Computed values

[N12] GaIn3As2Sb2 (Amm2, #38), (010) biaxial strain, ε = -1%: atomic volume = 29.5 Å3/atom